Simulation summary

Within r²SCAN, the (010) Hf2S3 surface (C2/m) (21.2 Å thick film) is found to have a density of states within about 0.2 eV of the Fermi level of 0.327 states/eV per atom.
Ge2Mn9Si (P-3m1) was studied in PBEsol+SOC, where its density of states within about 0.4 eV of the Fermi level equals 1.216 states/eV per atom, its largest spin moment on one atom equals 2.316 μB and its largest orbital moment on one atom, in size equals 0.016 μB.
A neutral Se vacancy in a sheet of ZrSeTe (36-atom cell, from the pure elements) was studied in HSE06 (remark: doubtful: it includes the strain energy of another functional's geometry), where its defect formation energy equals 3.23 eV.
The (100) surface of RhPdAs (P4/nmm) (7.7 Å film) was studied in HSE06, where its calculated band gap equals 0.00 eV.
Within PET-OMat-S (machine-learned potential), the (110) Pb3Se3SnTe surface (P4mm) (9.4 Å thick film) is found to have a surface energy of 0.18 J/m2.
Within r2SCAN+SOC, the (100) Ga2GeMgN4 surface (I-42m) (11.4 Å thick film) is found to have an ionization energy of 6.07 eV.
Co2Fe2MnPd (P2/m) was studied in r²SCAN, where its density of states within about 0.4 eV of the Fermi level equals 0.511 states/eV per atom, its spin polarisation near the Fermi level equals -48.72 % and its largest spin moment on one atom equals 3.853 μB.
The V_Te (q = 0) defect (site 1 of 2) in Pd3RhTe6 (R3) (30 atoms/cell) was studied in TM, where its density of states within about 0.4 eV of the Fermi level equals 0.561 states/eV per atom.
Within r²SCAN, the (010) BCuSSe surface (Cc) (14.4 Å thick film) is found to have an ionization energy of 5.27 eV.
Cu9Co2Sb (P-3m1) was studied in r²SCAN (remark: not the ground state), where its density equals 8.982 g/cm³, its mean distance to the nearest neighbour equals 2.543 Å, its lattice constant a equals 5.230 Å, its lattice constant c equals 6.335 Å, its mean distance from Sb to its 12 nearest neighbours equals 2.646 Å and its mean distance from Co to its 12 nearest neighbours equals 2.586 Å.
Within GGA-PBEsol, the (100) AlNi4Zn surface (C2/m) (7.6 Å thick film) is found to have a work function of 4.76 eV.
Within LDA, the (001) CoMnNi2Pt2 surface (P2/m) (12.7 Å thick film) is found to have a work function of 5.41 eV.